Formula; Case; Method; Remark; Ru 3d BE shift referenced to the ruthenium-on-hafnium defect with charge -2 [eV]
monoclinic HfO₂; Ru interstitial (Ruᵢ), charge 0, atom: Ru with 4 O at 2.08 to 2.11 Å and 3 Hf at 2.46 to 2.84 Å, part of the defect; PBEsol ΔSCF on r²SCAN geometries; such values missed their lab check, which had only other elements; -0.59